Measurements on AlPO4 (phase not stated) find a formation enthalpy of -1733 kJ/mol (298 K). We ran r²SCAN+rVV10 on AlPO4 (aluminum orthophosphate) (I-4) and found that its formation energy from the elements is -2.87 eV atom⁻¹. In experiments on ZrSi (Pnma), the formation enthalpy is -37 kcal/mol (FeB type, 298 K). When alpha-ZrSi (Pnma) is calculated with r2SCAN, the formation energy from the elements is -0.98 eV atom⁻¹. When HfBeSi (hafnium beryllium silicide) (P63/mmc) is calculated with r2SCAN, the formation energy from the elements is -0.69 eV atom⁻¹. We ran r2SCAN on Ta5Mn3 (P4/mmm) and found that its formation energy from the elements is -0.09 eV atom⁻¹. When Sm3InN (Pm-3m) is calculated with r2SCAN, the formation energy from the elements is -1.11 eV atom⁻¹. When CaCuN (calcium copper nitride) (P4/mmm) is calculated with r²SCAN+rVV10, the formation energy from the elements is -0.60 eV atom⁻¹. When the Ba-Hg-Tl compound BaHg2Tl (Pnma) (nonmagnetic calculation) is calculated with r2SCAN, the formation energy from the elements is -0.40 eV atom⁻¹. We ran r2SCAN on YPdAl4Ge2 (R-3m) and found that its formation energy from the elements is -0.61 eV atom⁻¹. We ran r2SCAN on SrAuAs (P63/mmc) and found that its formation energy from the elements is -1.07 eV atom⁻¹. When Mn3Fe2Si3 (manganese iron silicide) (P63/mcm) is calculated with r2SCAN, the formation energy from the elements is -0.36 eV atom⁻¹. As measured, GeSe2 (phase not stated) has a formation enthalpy of -90 kJ/mol (298 K). When GeSe2 (germanium diselenide) (P-3m1) is calculated with HSE06+D3, the formation energy from the elements is -0.19 eV atom⁻¹. When BaPdS2 (barium palladium sulfide) (Cmcm) is calculated with r²SCAN+rVV10, the formation energy from the elements is -1.45 eV atom⁻¹. When HoFe4Ge2 (P42/mnm) is calculated with r2SCAN, the formation energy from the elements is -0.28 eV atom⁻¹. When CaBi2Te4 (R-3m) is calculated with HSE06, the formation energy from the elements is -0.69 eV atom⁻¹. When Cu3MgFe2O8 (copper magnesium iron oxide) (C2/m) is calculated with r²SCAN+U, the formation energy from the elements is -1.35 eV atom⁻¹. When MgMo2O4 (Fd-3m) is calculated with r²SCAN+U, the formation energy from the elements is -2.25 eV atom⁻¹.